DFT results

Task: estimate the DFT-PBEsol result for V₂HfSi (Fm3̄m) (uniaxial strain ∥ [001]: +3%, transverse dimensions constant) (remark: doubtful).
Answer: mean density of states in a window of roughly ±0.2 eV centred on E_F 1.026 states/eV per atom, ⟨v_F⟩ 1.875 10⁵ m/s, E_strain 7.148 meV per atom and uniaxial stress (tension positive) 5.209 GPa

Q: What does DFT-PBEsol give for CsCl-type LuCd?
A: The mean density of states in a window of roughly ±0.2 eV centred on E_F is 0.800 states/eV per atom and the ⟨v_F⟩ is 4.615 10⁵ m/s.

Q: What does WC give for beta′-TiNi₂Al?
A: The mean density of states in a window of roughly ±0.2 eV centred on E_F is 0.852 states/eV per atom and the ⟨v_F⟩ is 3.086 10⁵ m/s.

Q: What does r2SCAN+rVV10 give for VSeTe (P6̄m2)?
A: The mean density of states in a window of roughly ±0.2 eV centred on E_F is 0.312 states/eV per atom, the spin polarization ratio near the Fermi energy is 0.76 % and the maximum local spin moment is 1.227 Bohr magnetons.

Q: What does vdW-DF-cx give for Pb2AuSbS4 (Pmmm) (at 1.5 GPa)?
A: The mean density of states in a window of roughly ±0.2 eV centred on E_F is 0.153 states/eV per atom.

Q: What does rSCAN give for TaMoS₄ (P6̄m2)?
A: The mean density of states in a window of roughly ±0.2 eV centred on E_F is 0.382 states/eV per atom.

Q: What does optB88-vdW give for Cd₂Pd (I4/mmm)?
A: The mean density of states in a window of roughly ±0.2 eV centred on E_F is 0.352 states/eV per atom and the ⟨v_F⟩ is 10.19 10⁵ m/s.

Task: estimate the DFT-PBE result for YReRu2Si2 (Cmmm) (-1% uniaxial strain along [100]) (remark: doubtful).
Answer: mean density of states in a window of roughly ±0.2 eV centred on E_F 0.838 states/eV per atom

Task: estimate the LAK result for CuZr (Pm-3m) (+0.5% uniaxial strain along [110]).
Answer: mean density of states in a window of roughly ±0.2 eV centred on E_F 1.462 states/eV per atom and ⟨v_F⟩ 2.733 10⁵ m/s

Task: estimate the BLYP result for RuPdNi2Ge4 (Pm) (+1.5% biaxial strain in the (001) plane, other dimensions held).
Answer: mean density of states in a window of roughly ±0.2 eV centred on E_F 0.557 states/eV per atom, E_strain 5.382 meV per atom and average in-plane stress (tensile positive) 3.311 GPa

Q: What does WC give for B2 RuAl (Pm-3m) (+2.4% biaxial strain in the (001) plane)?
A: The mean density of states in a window of roughly ±0.2 eV centred on E_F is 0.786 states/eV per atom and the ⟨v_F⟩ is 5.554 10⁵ m/s.

Task: estimate the BLYP result for CSi3 (P-4m2).
Answer: mean density of states in a window of roughly ±0.2 eV centred on E_F 0.107 states/eV per atom

Task: estimate the PBE+D3(BJ) result for ReSeTe (P3̄m1).
Answer: mean density of states in a window of roughly ±0.2 eV centred on E_F 0.759 states/eV per atom, polycrystalline shear modulus in the Voigt-Reuss-Hill approximation 21.95 GPa, Young's modulus (Voigt–Reuss–Hill average) 56.35 GPa, elastic modulus C11 85.57 GPa, elastic modulus C12 3.60 GPa and elastic modulus C13 37.16 GPa

Task: estimate the DFT (LDA) result for ordered In₀.₈Ga₀.₂Sb (R3m) (pressure: 3 GPa) (remark: doubtful).
Answer: mean density of states in a window of roughly ±0.2 eV centred on E_F 0.021 states/eV per atom

Q: What does DFT-PBEsol give for ordered Pt₂Ge₀.₅Sn₀.₅ (P6̄m2)?
A: The mean density of states in a window of roughly ±0.2 eV centred on E_F is 0.534 states/eV per atom.

Q: What does revPBE give for PbB₂CGe (Ima2)?
A: The mean density of states in a window of roughly ±0.2 eV centred on E_F is 0.174 states/eV per atom.